Within DFT-r2SCAN, La2CaH4O2 in Imm2 is found to have an enthalpy of formation of -1.80 eV atom⁻¹.

Within r2SCAN+rVV10, AlS in P6_3/mmc is found to have a ρ of 2.24 g/cm3, an energy above the convex hull of competing phases of 39 meV atom⁻¹ and an E_coh of 4.42 eV atom⁻¹.

K2TeSe2 in Imm2 was studied in DFT-r2SCAN, where its volume equals 31.7 Å³/atom.

Na2Be3O4 in C2 was studied in DFT-r2SCAN (remark: without LO-TO splitting), where its highest phonon wavenumber at q = 0 (without LO–TO splitting) equals 1005 cm^-1.

Within DFT-r2SCAN, CdZr2C in P6_3/mmc is found to have a ρ of 6.93 g/cm3, an energy above the convex hull of competing phases of 29 meV atom⁻¹, an E_coh of 5.64 eV atom⁻¹ and a total density of states (TDOS) at EF of 0.53 per eV per atom.

CdZnGe2O6 in P21/c was studied in DD-r2SCANH with spin-orbit coupling, where its theoretical bandgap equals 4.86 eV.

Within DFT-r2SCAN, MgLi3B5 in P-3m1 is found to have a volume of 11.2 Å³/atom.

TaPbS2 in P6_3/mmc was studied in DFT-r2SCAN, where its net magnetization equals 0.00 μB per atom.